crystal  symmetry  case  method  remark  formation energy [eV]
GeSi9  Cm  neutral Si interstitial, 30-atom supercell, Si-rich conditions  DFT (PBE)  doubtful: it includes the strain energy of another functional's geometry  4.1
CdMg3Li4  R-3m  neutral missing Mg atom (8-fold site), 32-atom cell, chemical potentials of the pure elements  PET-MAD-S 1.6 (machine-learned potential)  -  0.8
ZrHf3O8  P-4m2  neutral missing O atom (site 3 of 4), 48-atom cell, chemical potentials of the pure elements  MACE-MPA-0 (machine-learned potential)  -  4.6
WSSe  -  neutral missing W atom in a sheet, 36-atom cell, chemical potentials of the pure elements  r2SCAN meta-GGA  -  6.0
ZrO2  Pca21  neutral missing Zr atom, 24-atom supercell, O-rich conditions  MACE-MPA-0+D3(BJ) (machine-learned potential)  -  4.9
V2MgO6  C2/m  neutral missing vanadium atom, 27-atom cell, chemical potentials of the pure elements  DFT (PBE)  -  10.7
W2B  I4/mcm  neutral interstitial H, 24-atom supercell, W-rich conditions  DFT (PBE)  doubtful: it includes the strain energy of another functional's geometry  0.9
IrTiO4  Cmmm  neutral interstitial N, 24-atom cell, chemical potentials of the pure elements  DFT (PBEsol)  -  3.6
Al4Se3S  P3m1  neutral missing S atom, 32-atom cell, chemical potentials of the pure elements  SevenNet-l3i5 (machine-learned potential)  doubtful: it includes the strain energy of another functional's geometry  3.6
γ-FeNaO2  -  neutral interstitial Li, 32-atom cell, chemical potentials of the pure elements  DFT (PBEsol)  -  -0.6
ZrHfGeSiO8  I-4  neutral Zr-on-Hf antisite, 48-atom cell, chemical potentials of the pure elements  MACE-MPA-0+D3(BJ) (machine-learned potential)  -  0.5
Bi3Sb3Se4Te5  P1  neutral Te-on-Se antisite (next to 1 Bi and 2 Sb), 30-atom cell, chemical potentials of the pure elements  PBE+D3(BJ)  -  0.2
Ge7Si3  R3m  neutral Si vacancy (site 1 of 3), 30-atom cell, Ge-rich  DFT (PBE)  doubtful: it includes the strain energy of another functional's geometry  2.4
Al2AgCo  P4/mmm  neutral missing Ag atom, 32-atom cell, chemical potentials of the pure elements  DFT (PBEsol)  -  0.6
Al2NP  P3m1  neutral missing Al atom (4-fold site), 36-atom cell, chemical potentials of the pure elements  DFT-LDA  doubtful: it includes the strain energy of another functional's geometry  2.9
InGaZnO4  R3m  neutral In-on-Ga antisite, 28-atom cell, from the pure elements  PBE+D3(BJ)  doubtful: it includes the strain energy of another functional's geometry  1.7